Calculated properties

| crystal | symmetry | case | functional | computed bandgap [eV] | experiment |
|---|---|---|---|---|---|
| Ni4N | Pm-3m, cubic | - | DFT-r2SCAN | 0.00 | - |
| Cs4Br2IClF4 | Amm2 | - | DFT-r2SCAN | 2.75 | - |
| Ba4TeSe3 | R-3m, rhombohedral | - | DFT-HSE06 | 2.47 | - |
| Sn2S3Se | Ima2 | -2% biaxial strain in the (001) plane | DFT (LDA) | 0.32 | - |
| Rb2AsPS4 | P1, triclinic | - | DFT (LDA) | 1.65 | - |
| TaNb3 | P2/m | on the lattice of TaMo3 | DFT-HSE06 | 0.00 | - |
| orthorhombic CsPbBr3 | - | under uniaxial strain of -1.2% in the [100] direction | DFT-HSE06 | 3.69 | - |
| 2H-WSe2 | - | - | DD-RSH-CAM | 1.45 | band gap 1.2 eV (indirect) |